Simulation summary

At the LC-ωPBE level, As1 Gd1 O1 Zn1 (P4/nmm) shows a net magnetic moment of 1.8 μB per atom.